{"formula": "clean Si(001)-(2×1) surface", "case": "gain peak (mostly the antisymmetric N-H stretch of NH2 bonded to Ge) in the infrared difference spectrum (after less before, reacting groups only, field normal to the surface, 20 cm-1 line width) of the step NH3(g) → NH2* + H* (at neighbouring atoms of two dimers in one row (bare Ge and bare Ge)), cell covering 2.4 square nanometres", "xc": "r²SCAN+rVV10", "remark": "not checked against measurements; the product may have lower forms", "IR intensity gained per cell (single-line equivalent at equal height) [km/mol]": 2.2}